DFT results

Within PET-OMAD-S (machine-learned potential), Mg3PAs (#67) is found to have a volume of 22.3 Å³ per atom. Sc4AlInN6 (Cmmm) was studied in vdW-DF-cx, where its volume equals 11.1 Å³ per atom.